First-principles data

r2SCAN+rVV10 gives a surface Hf atom (bonded to 6 O, and to O of the adsorbate; 1.1 Å below the adsorbate-free surface's top heavy atom) beside intact adsorbed H2O on hydroxylated m-HfO2(001) slab with 7.6 bridge-bonded OH per nm² of surface (coverage 0.95 × 10¹⁴ cm⁻²) a shortest Hf-O bond distance of 1.98 Å, a longest Hf–O bond length of 2.25 Å and a length of the Hf-O bond to the adsorbed species of 2.34 Å.